Simulation summary

We ran PBEsol on cubic K<sub>4</sub>HF<sub>3</sub> [Pm-3m] (remark: without LO-TO splitting) and found that its maximum zone-center phonon frequency (no LO-TO splitting) is 657 cm-1.